Calculated properties

With optB88-vdW, we obtain for ZrTiBr8 (P2) a formation enthalpy of -1.7 eV per atom. With MS-PBEl, we obtain for cubic PtPdSi (F-43m, #216) a formation enthalpy of -0.7 eV per atom.